First-principles data

With HSE06, we obtain for N on Si's site in zinc-blende SiGe (F-43m) (an ordered alloy, charge 0, spin 1/2, about Td symmetry, nucleus: Ge with 4 Si at 2.40 to 2.41 Å, 7.05 Å from the atom with the most spin, mean of 12 alike) (remark: rough, as it's sensitive to the k-mesh; the isotropic part lacks core polarization) a principal HFCC A(⁷³Ge), smallest in magnitude of -4.16 MHz, an intermediate-magnitude principal value of the ⁷³Ge hyperfine tensor of -4.17 MHz and a largest-magnitude principal value of the ⁷³Ge hyperfine tensor of -4.24 MHz.